DFT results

Q: What does r2SCAN+rVV10 give for a surface Mo atom (bonded to O and 10 Mo, and to F of the adsorbate; 1.1 Å below the adsorbate-free surface's top heavy atom; one of 3 alike) beside intact adsorbed MoF6 on Mo(110), with half a layer of O in threefold hollows (2×1) (coverage 0.89 per nm²) (remark: partly dissociated, with a bond stretched by over 18%; at best metastable, as a reacted form is lower; a bond of the surface opens)?
A: The bond length Mo-O is 2.07 Å, the shortest bond length Mo-Mo is 2.64 Å, the longest bond length Mo-Mo is 3.22 Å and the bond length Mo-F (to the adsorbate) is 2.20 Å.